Computed values

* orthorhombic Ti<sub>2</sub>GeO<sub>6</sub> (C222, orthorhombic): vdW-DF-cx hole eff. mass (directional harmonic avg.) 2.232 m_0, maximum zone-centre phonon frequency ω<sub>max</sub> of the modelled cell 991.4 cm⁻¹
* monoclinic PtFeGeSi (P2<sub>1</sub>, monoclinic), (100) slab, film 14.2 angstroms in thickness: DFT-PBE (remark: doubtful) surface energy per unit area 1.0 J/m²
* AlOCl (Pmmn), sheet, 2 layers: PBE+D3 cleavage energy E<sub>cl</sub> 0.2 J/m²
* monoclinic Ga<sub>2</sub>In<sub>2</sub>SSe<sub>3</sub> (Cm, monoclinic), two-dimensional crystal, 2 layers thick: PET-OMat-S+D3(BJ) (machine-learned potential) cleavage energy E<sub>cl</sub> 0.3 J/m²
* rhombohedral InSbSeTe<sub>2</sub> (R3m, rhombohedral), two-dimensional crystal, 1L nanosheet: DFT (LDA) calculated band gap E<sub>g</sub> 0.4 eV
* rhombohedral GeSb<sub>2</sub>STe<sub>3</sub> (R3m, rhombohedral), Ga<sub>Ge</sub>, on 1 of 4 sublattice sites: DFT (LDA) calculated HOMO-LUMO gap 0.000 eV
* orthorhombic TaSi<sub>3</sub>C<sub>3</sub>Sn (Pmm2, orthorhombic), Sn<sub>i</sub><sup>×</sup>, 32-atom supercell, elemental reference states: PET-OMAD-S (machine-learned potential) formation energy E<sub>f</sub> -0.1 eV
* hexagonal HCdOCl (P6<sub>3</sub>mc, hexagonal), (11-20) slab, film 9.1 angstroms in thickness: DFT-PBE calculated band gap E<sub>g</sub> 2.9 eV
* CdHgS2 (Pmn21), (100) surface, 4.2 Å film: DFT (r2SCAN) nearest-neighbor distance averaged over all atoms 2.461 angstrom, extent of the slab's atomic coordinates along the surface normal 2.488 angstrom, min. internuclear distance 2.457 angstrom
* monoclinic Sn<sub>2</sub>GeSiC<sub>2</sub>N<sub>8</sub> (Pm, monoclinic): DFT (LDA) formation energy 0.0 eV/atom
* trigonal ZnMgPI (P3m1, trigonal), (11-20) slab, film 6.4 angstroms in thickness: hybrid DFT (HSE06) ionisation energy 5.7 eV
* hexagonal MgS (P6<sub>3</sub>mc, hexagonal): PET-OMat-S (machine-learned potential) formation energy -1.4 eV/atom; vs observed: MgS (Fm-3m): formation enthalpy = -346 kJ/mol, or -1.79 eV/atom (298.15 K)
* trigonal B<sub>2</sub>AsSb (P3m1, trigonal), (11-20) slab, film 3.6 angstroms in thickness: HSEsol EA 4.1 eV
* rhombohedral ordered In<sub>0.5</sub>Ga<sub>0.5</sub>Te (R-3m, rhombohedral): r2SCAN+SOC (remark: doubtful: it includes the strain energy of another functional's geometry) formation energy -0.3 eV/atom
* hexagonal InTiZrN (P-6m2, hexagonal), Pb<sub>In</sub> (next to 6 In and 6 Ti), on 1 of 8 sublattice sites: DFT-PBE cell parameter a 3.201 angstrom, c 14.58 angstrom, mean dopant–neighbour distance over the 12 closest atoms 3.111 angstrom, relative change in volume per atom 0.430 %
* tetragonal RhLaSi<sub>3</sub> (I4mm, tetragonal), (100) slab, film 6.4 angstroms in thickness: optB88-vdW work function Φ 4.1 eV